Calculated properties

Formula & Symmetry & Case & Functional & Result \\
\hline
zinc-blende cadmium telluride & - & interstitial Na atom & r²SCAN+rVV10 & QTAIM charge of the Na atom with the defect in the +1 charge state 0.83 e \\
wurtzite BeO & P63mc & Na on Be's site & r²SCAN & QTAIM charge of the Na atom with the defect in the -1 charge state 0.83 e \\